Simulation summary

amorphous oxide with a metal composition of In:Ga:Zn = 2:1:3, O atom (neighbours Ga at 1.82 Å (which has 4 O), Zn at 1.90 Å (4 O), In at 2.21 Å (6 O), In at 2.63 Å (6 O)), pristine, quenched model 3, 1 eV broadening, energies calibrated against the measured ZnO peak / r2SCAN with half a core hole (remark: not checked against measurements; a learned potential made the glass) / peak cross-section of the O K-edge absorption (1st of 3 peaks) 1.02 Mb / peak cross-section of the O K-edge absorption (2nd of 3 peaks) 0.98 Mb / peak cross-section of the O K-edge absorption (3rd of 3 peaks) 0.46 Mb
amorphous oxide with a metal composition of In:Ga:Zn = 1:4:1, O atom (neighbours Ga at 1.83 Å (which has 5 O), Ga at 1.85 Å (5 O), In at 2.35 Å (7 O)), pristine, quenched model 5, 1 eV broadening, energies calibrated against the measured ZnO peak / LAK with a full core hole on r2SCAN geometries (remark: not checked against measurements; a learned potential made the glass) / peak cross-section of the O K-edge absorption (1st of 4 peaks) 0.84 Mb / peak cross-section of the O K-edge absorption (2nd of 4 peaks) 0.95 Mb / peak cross-section of the O K-edge absorption (3rd of 4 peaks) 0.85 Mb / peak cross-section of the O K-edge absorption (4th of 4 peaks) 0.38 Mb
amorphous ternary oxide containing indium and gallium in a mole ratio of 1 to 5, O atom (neighbours Ga at 1.81 Å (which has 4 O), Ga at 1.96 Å (5 O), Ga at 1.98 Å (5 O)), pristine, quenched model 2, 1 eV broadening, energies calibrated against the measured ZnO peak / LAK with a full core hole on r2SCAN geometries (remark: not checked against measurements; a learned potential made the glass) / peak cross-section of the O K-edge absorption (1st of 4 peaks) 0.89 Mb / peak cross-section of the O K-edge absorption (2nd of 4 peaks) 0.59 Mb / peak cross-section of the O K-edge absorption (3rd of 4 peaks) 0.83 Mb / peak cross-section of the O K-edge absorption (4th of 4 peaks) 0.89 Mb
a-Ga$_{2}$O$_{3}$, O atom (of a hydroxyl; neighbours Ga at 2.05 Å (which has 6 O), Ga at 2.12 Å (5 O), Ga at 2.19 Å (5 O); H at 0.979 Å; 0.98 Å from the defect) at interstitial H (charge +1; as a hydroxyl; nearest metals Ga at 2.5 Å, Ga at 2.5 Å, Ga at 2.6 Å, Ga at 2.8 Å and Ga at 2.8 Å), broadening = 1 eV, energy calibrated to expt. ZnO peak / LAK with a full core hole on r2SCAN geometries (remark: not checked against measurements; a learned potential made the glass) / peak cross-section of the O K-edge absorption (the only peak) 1.81 Mb
amorphous ternary oxide containing gallium and zinc in a mole ratio of 1 to 1, O atom (neighbours Zn at 1.96 Å (which has 4 O), Zn at 1.98 Å (4 O), Zn at 2.02 Å (4 O), Zn at 2.09 Å (5 O)), pristine, quenched model 2, 1 eV broadening, energies calibrated against the measured ZnO peak / r2SCAN with half a core hole (remark: not checked against measurements; a learned potential made the glass) / peak cross-section of the O K-edge absorption (1st of 2 peaks) 0.88 Mb / peak cross-section of the O K-edge absorption (2nd of 2 peaks) 1.54 Mb
a-InGaZnO$_{4}$, O atom (neighbours Ga at 1.85 Å (which has 4 O), In at 2.06 Å (5 O), In at 2.13 Å (6 O)), pristine, quenched model 5, 1 eV broadening, energies calibrated against the measured ZnO peak / r2SCAN with half a core hole (remark: not checked against measurements; a learned potential made the glass) / peak cross-section of the O K-edge absorption (1st of 2 peaks) 1.01 Mb / peak cross-section of the O K-edge absorption (2nd of 2 peaks) 0.92 Mb
amorphous ternary oxide containing indium and gallium in a mole ratio of 1 to 2, O atom (of a hydroxyl; neighbours Ga at 1.92 Å (which has 5 O), In at 2.10 Å (5 O); H at 0.971 Å; 0.97 Å from the defect) at interstitial H (charge +1; as a hydroxyl; nearest metals Ga at 2.4 Å, In at 2.6 Å, Ga at 3.1 Å, Ga at 3.2 Å and In at 3.2 Å), broadening = 1 eV, energy calibrated to expt. ZnO peak / LAK with a full core hole on r2SCAN geometries (remark: not checked against measurements; a learned potential made the glass; includes a lasting rearrangement of the glass) / peak cross-section of the O K-edge absorption (the only peak) 1.85 Mb
amorphous In-Zn oxide (In:Zn = 2:1), O atom (neighbours Zn at 1.97 Å (which has 4 O), In at 2.02 Å (5 O), Zn at 2.04 Å (5 O); 3.74 Å from the defect) at an O vacancy (charge 0; the missing O was bonded to 1 In and 3 Zn; nearest metals Zn at 1.9 Å, In at 2.2 Å, Zn at 2.3 Å, Zn at 2.3 Å and In at 3.3 Å), 1 eV broadening, energy scale calibrated to ZnO's measured peak / LAK with a full core hole on r2SCAN geometries (remark: not checked against measurements; a learned potential made the glass; includes a lasting rearrangement of the glass) / peak cross-section of the O K-edge absorption (1st of 3 peaks) 0.77 Mb / peak cross-section of the O K-edge absorption (2nd of 3 peaks) 0.85 Mb / peak cross-section of the O K-edge absorption (3rd of 3 peaks) 0.52 Mb
amorphous Ga-Zn oxide (Ga:Zn = 2:1), O atom (neighbours Ga at 1.80 Å (which has 4 O), Ga at 1.90 Å (6 O), Zn at 1.99 Å (4 O)), defect-free, quenched sample 2, 1 eV broadening, energy scale calibrated to ZnO's measured peak / LAK with a full core hole on r2SCAN geometries (remark: not checked against measurements; a learned potential made the glass) / peak cross-section of the O K-edge absorption (1st of 2 peaks) 1.27 Mb / peak cross-section of the O K-edge absorption (2nd of 2 peaks) 0.74 Mb
amorphous In-Ga-Zn oxide (In:Ga:Zn = 1:3:6), O atom (neighbours Zn at 1.92 Å (which has 4 O), Zn at 1.94 Å (5 O), Zn at 1.97 Å (5 O), Zn at 2.01 Å (5 O)), defect-free, quenched sample 5, 1 eV broadening, energy scale calibrated to ZnO's measured peak / r2SCAN with half a core hole (remark: not checked against measurements; a learned potential made the glass) / peak cross-section of the O K-edge absorption (1st of 2 peaks) 1.03 Mb / peak cross-section of the O K-edge absorption (2nd of 2 peaks) 0.75 Mb
amorphous oxide with a metal composition of In:Ga:Zn = 2:1:2, O atom (neighbours Ga at 1.87 Å (which has 4 O), Zn at 2.04 Å (4 O), In at 2.14 Å (5 O), In at 2.38 Å (6 O)), pristine, quenched model 5, 1 eV broadening, energies calibrated against the measured ZnO peak / r2SCAN with half a core hole (remark: not checked against measurements; a learned potential made the glass) / peak cross-section of the O K-edge absorption (1st of 2 peaks) 1.31 Mb / peak cross-section of the O K-edge absorption (2nd of 2 peaks) 1.15 Mb
amorphous ternary oxide containing indium and zinc in a mole ratio of 1 to 5, O atom (neighbours Zn at 1.97 Å (which has 4 O), In at 2.07 Å (5 O), Zn at 2.08 Å (5 O)), pristine, quenched model 6, 1 eV broadening, energies calibrated against the measured ZnO peak / r2SCAN with half a core hole (remark: not checked against measurements; a learned potential made the glass) / peak cross-section of the O K-edge absorption (1st of 5 peaks) 0.92 Mb / peak cross-section of the O K-edge absorption (2nd of 5 peaks) 0.89 Mb / peak cross-section of the O K-edge absorption (3rd of 5 peaks) 0.92 Mb / peak cross-section of the O K-edge absorption (4th of 5 peaks) 0.86 Mb / peak cross-section of the O K-edge absorption (5th of 5 peaks) 0.40 Mb
amorphous ternary oxide containing indium and gallium in a mole ratio of 3 to 1, O atom (neighbours Ga at 1.87 Å (which has 4 O), Ga at 1.94 Å (3 O), In at 2.21 Å (6 O); 3.27 Å from the defect) at an O vacancy (charge 0; the missing O was bonded to 2 In and 2 Ga; nearest metals Ga at 1.5 Å, Ga at 1.7 Å, In at 2.5 Å, In at 2.7 Å and In at 3.6 Å), broadening = 1 eV, energy calibrated to expt. ZnO peak / r2SCAN with a full core hole (remark: not checked against measurements; a learned potential made the glass) / peak cross-section of the O K-edge absorption (1st of 4 peaks) 1.16 Mb / peak cross-section of the O K-edge absorption (2nd of 4 peaks) 0.82 Mb / peak cross-section of the O K-edge absorption (3rd of 4 peaks) 0.62 Mb / peak cross-section of the O K-edge absorption (4th of 4 peaks) 0.41 Mb
amorphous In-Ga-Zn oxide (In:Ga:Zn = 3:1:2), O atom (neighbours Ga at 1.95 Å (which has 5 O), Zn at 1.97 Å (4 O), In at 2.17 Å (6 O), In at 2.43 Å (6 O)), defect-free, quenched sample 2, 1 eV broadening, energy scale calibrated to ZnO's measured peak / r2SCAN with half a core hole (remark: not checked against measurements; a learned potential made the glass) / peak cross-section of the O K-edge absorption (1st of 3 peaks) 1.19 Mb / peak cross-section of the O K-edge absorption (2nd of 3 peaks) 0.89 Mb / peak cross-section of the O K-edge absorption (3rd of 3 peaks) 0.38 Mb